Calculated properties

crystal & case & theory & remark & result \\
\hline
a-InGaZnO (In:Ga:Zn = 1:4:1) & O atom (neighbours Ga at 1.80 Å (which has 3 O), Ga at 1.95 Å (5 O), Zn at 1.95 Å (4 O); 2.7 Å from the defect) at an O vacancy (charge +2; the missing O was bonded to 1 In, 1 Ga and 1 Zn; nearest metals Ga at 2.4 Å, Zn at 2.6 Å, In at 2.6 Å, Ga at 2.8 Å and Ga at 2.9 Å) & HSE06 on r2SCAN geometries & such values missed their lab check; a learned potential made the glass & ¹⁷O quadrupolar coupling constant C_Q 6.74 MHz; asymmetry ηQ of the quadrupole coupling tensor 0.51 \\
amorphous gallium zinc oxide with an atomic Ga:Zn ratio of 1:2 & O atom (bonded to 4 Zn; 3.81 Å from the defect) at interstitial H (charge +1; as a hydroxyl; nearest metals Ga at 2.5 Å, Zn at 2.5 Å, Zn at 2.8 Å, Ga at 3.0 Å and Zn at 3.3 Å) & r2SCAN & such values missed their lab check; a learned potential made the glass; includes a lasting rearrangement of the glass; the sign means little, as η is near 1 & ¹⁷O quadrupolar coupling constant C_Q 2.01 MHz; asymmetry ηQ of the quadrupole coupling tensor 0.95 \\
a-InGaZnO (In:Ga:Zn = 1:1:4) & O atom (bonded to 4 Zn; 3.42 Å from the defect) at interstitial H (charge -1; as a hydroxyl; nearest metals Zn at 2.5 Å, Zn at 2.5 Å, Zn at 2.5 Å, Zn at 2.8 Å and Ga at 3.2 Å) & HSE06 on r2SCAN geometries & such values missed their lab check; a learned potential made the glass; it may ionize in a larger cell; metals trap two of the electrons, and in HSE06 such forms are almost never as stable as charge +1; the sign means little, as η is near 1 & ¹⁷O quadrupolar coupling constant C_Q 2.54 MHz \\
a-InGaZnO (In:Ga:Zn = 2:1:2) & O atom (bonded to 1 In and 2 Ga; 2.79 Å from the defect) at interstitial H (charge -1; as a hydroxyl; nearest metals Ga at 2.3 Å, Ga at 2.5 Å, Ga at 2.6 Å, Zn at 2.6 Å and In at 2.6 Å) & HSE06 on r2SCAN geometries & such values missed their lab check; a learned potential made the glass; metals trap two of the electrons, and in HSE06 such forms are almost never as stable as charge +1; includes a lasting rearrangement of the glass & ¹⁷O quadrupolar coupling constant C_Q 5.83 MHz \\
a-InGaZnO (In:Ga:Zn = 1:2:1) & O atom (bonded to 1 In, 1 Ga and 1 Zn; 3.12 Å from the defect) at an O vacancy holding one H (charge -1; as H on metal; the missing O was bonded to 2 In and 1 Ga; nearest metals Zn at 1.6 Å, Ga at 1.7 Å, In at 2.3 Å, In at 2.5 Å and In at 3.7 Å) & r2SCAN & such values missed their lab check; a learned potential made the glass; metals trap two of the electrons, and in HSE06 such forms are almost never as stable as charge +1 & ¹⁷O quadrupolar coupling constant C_Q 5.45 MHz; asymmetry ηQ of the quadrupole coupling tensor 0.10 \\
amorphous indium gallium oxide with an atomic In:Ga ratio of 2:1 & O atom (bonded to 2 In and 2 Ga; 3.79 Å from the defect) at interstitial H (charge -1; as a hydroxyl; nearest metals Ga at 2.4 Å, In at 2.6 Å, Ga at 2.8 Å, In at 3.0 Å and In at 3.1 Å) & r2SCAN & such values missed their lab check; a learned potential made the glass; metals trap two of the electrons, and in HSE06 such forms are almost never as stable as charge +1 & ¹⁷O quadrupolar coupling constant C_Q 3.92 MHz; asymmetry ηQ of the quadrupole coupling tensor 0.80 \\
amorphous Ga2O3 (a-Ga2O3) & O atom (bonded to 3 Ga; 3.48 Å from the defect) at interstitial H (charge -1; as H on metal; nearest metals Ga at 1.5 Å, Ga at 2.2 Å, Ga at 2.7 Å, Ga at 2.8 Å and Ga at 2.9 Å) & r2SCAN & such values missed their lab check; a learned potential made the glass; usually not the lowest form at this charge & ¹⁷O quadrupolar coupling constant C_Q 5.39 MHz; asymmetry ηQ of the quadrupole coupling tensor 0.57 \\
a-InGaZnO (In:Ga:Zn = 2:1:3) & O atom (bonded to 1 In and 3 Zn at 1.93 to 2.22 Å), defect-free quenched configuration #5 & r2SCAN & such values missed their lab check; a learned potential made the glass & ¹⁷O quadrupolar coupling constant C_Q -1.64 MHz; asymmetry ηQ of the quadrupole coupling tensor 0.40 \\
a-InGaZnO (In:Ga:Zn = 2:3:1) & O atom (bonded to 1 In and 2 Ga; 3.24 Å from the defect) at interstitial H (charge -1; as a hydroxyl; nearest metals Ga at 2.5 Å, In at 2.6 Å, In at 2.7 Å, In at 3.0 Å and In at 3.2 Å) & r2SCAN & such values missed their lab check; a learned potential made the glass; it may ionize in a larger cell; metals trap two of the electrons, and in HSE06 such forms are almost never as stable as charge +1 & ¹⁷O quadrupolar coupling constant C_Q 4.93 MHz; asymmetry ηQ of the quadrupole coupling tensor 0.48 \\
a-InGaZnO (In:Ga:Zn = 3:1:1) & O atom (bonded to 2 In and 2 Ga; 1.59 Å from the defect) at an O vacancy (charge +2; the missing O was bonded to 2 In and 1 Ga; nearest metals Ga at 1.7 Å, In at 2.1 Å, In at 2.3 Å, In at 3.2 Å and Ga at 3.3 Å) & r2SCAN & such values missed their lab check; a learned potential made the glass & ¹⁷O quadrupolar coupling constant C_Q -2.77 MHz; asymmetry ηQ of the quadrupole coupling tensor 0.73 \\
a-InGaZnO (In:Ga:Zn = 2:1:1) & O atom (bonded to 2 In and 2 Ga; to 2 In and 1 Ga without the defect; 2.93 Å from the defect) at an O vacancy with one H 2.9 Å away (charge -1; as H on metal; the missing O was bonded to 2 In, 1 Ga and 1 Zn; the metals nearest to the vacant site are Ga at 1.6 Å, In at 1.9 Å, Zn at 2.3 Å, In at 2.3 Å and Zn at 3.0 Å) & LAK on r2SCAN geometries & such values missed their lab check; a learned potential made the glass; it may ionize in a larger cell; metals trap two of the electrons, and in HSE06 such forms are almost never as stable as charge +1 & ¹⁷O quadrupolar coupling constant C_Q -2.12 MHz \\
amorphous In-Ga-Zn oxide (In:Ga:Zn = 4:2:3) & O atom (bonded to 3 In and 1 Zn; 3.58 Å from the defect) at an O vacancy (charge 0; the missing O was bonded to 1 In, 1 Ga and 2 Zn; nearest metals Ga at 1.5 Å, Zn at 1.7 Å, Zn at 2.1 Å, In at 2.4 Å and Zn at 3.4 Å) & LAK on r2SCAN geometries & such values missed their lab check; a learned potential made the glass & ¹⁷O quadrupolar coupling constant C_Q -2.06 MHz \\
amorphous In-Ga oxide (In:Ga = 1:2) & O atom (bonded to 3 Ga; 3.31 Å from the defect) at interstitial H (charge -1; as H on metal; nearest metals Ga at 1.5 Å, In at 2.7 Å, Ga at 2.8 Å, Ga at 3.5 Å and Ga at 3.6 Å) & LAK on r2SCAN geometries & such values missed their lab check; a learned potential made the glass; usually not the lowest form at this charge; includes a lasting rearrangement of the glass & ¹⁷O quadrupolar coupling constant C_Q 4.63 MHz \\
amorphous indium zinc oxide with an atomic In:Zn ratio of 1:3 & O atom (bonded to 1 In and 3 Zn; 2.96 Å from the defect) at an O vacancy holding one H (charge +1; as H on metal; the missing O was bonded to 1 In and 3 Zn; nearest metals Zn at 1.8 Å, In at 2.1 Å, Zn at 2.5 Å, Zn at 2.6 Å and Zn at 2.9 Å) & HSE06 on r2SCAN geometries & such values missed their lab check; a learned potential made the glass & ¹⁷O quadrupolar coupling constant C_Q 4.15 MHz \\
amorphous In-Zn oxide (In:Zn = 1:1) & O atom (bonded to 2 In and 2 Zn; 3.59 Å from the defect) at interstitial H (charge +1; as a hydroxyl; nearest metals Zn at 2.5 Å, In at 2.6 Å, In at 2.6 Å, In at 2.7 Å and In at 3.1 Å) & HSE06 on r2SCAN geometries & such values missed their lab check; a learned potential made the glass; includes a lasting rearrangement of the glass & ¹⁷O quadrupolar coupling constant C_Q 3.05 MHz \\
amorphous In-Ga-Zn oxide (In:Ga:Zn = 3:2:1) & O atom (bonded to 2 In and 1 Ga; 3.49 Å from the defect) at interstitial H (charge +1; as a hydroxyl; nearest metals Ga at 2.5 Å, In at 2.6 Å, In at 2.7 Å, In at 2.8 Å and In at 2.8 Å) & LAK on r2SCAN geometries & such values missed their lab check; a learned potential made the glass & ¹⁷O quadrupolar coupling constant C_Q 4.41 MHz \\
amorphous indium gallium oxide with an atomic In:Ga ratio of 1:5 & O atom (bonded to 3 Ga at 1.85 to 2.03 Å), defect-free quenched configuration #3 & HSE06 on r2SCAN geometries & such values missed their lab check; a learned potential made the glass & ¹⁷O quadrupolar coupling constant C_Q 5.23 MHz \\
amorphous gallium zinc oxide with an atomic Ga:Zn ratio of 5:1 & O atom (bonded to 3 Ga at 1.78 to 1.92 Å), defect-free quenched configuration #5 & HSE06 on r2SCAN geometries & such values missed their lab check; a learned potential made the glass & ¹⁷O quadrupolar coupling constant C_Q 4.71 MHz \\
amorphous In-Ga oxide (In:Ga = 3:1) & O atom (bonded to 2 In and 1 Ga; 2.87 Å from the defect) at interstitial H (charge -1; as H on metal; nearest metals Ga at 1.6 Å, In at 2.4 Å, In at 3.1 Å, In at 3.3 Å and Ga at 3.6 Å) & LAK on r2SCAN geometries & such values missed their lab check; a learned potential made the glass; usually not the lowest form at this charge; includes a lasting rearrangement of the glass & ¹⁷O quadrupolar coupling constant C_Q 3.20 MHz \\
amorphous gallium zinc oxide with an atomic Ga:Zn ratio of 1:1 & O atom (bonded to 1 Ga and 3 Zn at 1.92 to 2.09 Å), defect-free quenched configuration #5 & r2SCAN & such values missed their lab check; a learned potential made the glass & ¹⁷O quadrupolar coupling constant C_Q -2.50 MHz; asymmetry ηQ of the quadrupole coupling tensor 0.45 \\
amorphous indium zinc oxide with an atomic In:Zn ratio of 1:2 & O atom (bonded to 2 In and 2 Zn; 3.24 Å from the defect) at an O vacancy (charge +2; the missing O was bonded to 3 Zn; nearest metals Zn at 2.1 Å, Zn at 2.2 Å, Zn at 2.8 Å, Zn at 2.8 Å and Zn at 3.2 Å) & r2SCAN & such values missed their lab check; a learned potential made the glass; the sign means little, as η is near 1 & ¹⁷O quadrupolar coupling constant C_Q 3.59 MHz; asymmetry ηQ of the quadrupole coupling tensor 0.96 \\
amorphous gallium zinc oxide with an atomic Ga:Zn ratio of 2:1 & O atom (bonded to 2 Ga and 1 Zn at 1.84 to 2.05 Å), defect-free quenched configuration #3 & HSE06 on r2SCAN geometries & such values missed their lab check; a learned potential made the glass & ¹⁷O quadrupolar coupling constant C_Q 6.56 MHz \\
a-InGaZnO (In:Ga:Zn = 5:1:6) & O atom (bonded to 2 In and 1 Zn; 3.68 Å from the defect) at an O vacancy holding one H (charge +1; as H on metal; the missing O was bonded to 3 In and 1 Zn; nearest metals Zn at 2.0 Å, In at 2.3 Å, In at 2.4 Å, In at 2.8 Å and In at 2.8 Å) & r2SCAN & such values missed their lab check; a learned potential made the glass & ¹⁷O quadrupolar coupling constant C_Q 5.49 MHz; asymmetry ηQ of the quadrupole coupling tensor 0.30 \\
amorphous In-Ga-Zn oxide (In:Ga:Zn = 10:1:1) & O atom (bonded to 3 In; 3.01 Å from the defect) at interstitial H (charge +1; as a hydroxyl; nearest metals In at 2.6 Å, In at 2.6 Å, Zn at 2.7 Å, In at 2.8 Å and In at 3.3 Å) & r2SCAN & such values missed their lab check; a learned potential made the glass & ¹⁷O quadrupolar coupling constant C_Q 5.06 MHz; asymmetry ηQ of the quadrupole coupling tensor 0.69 \\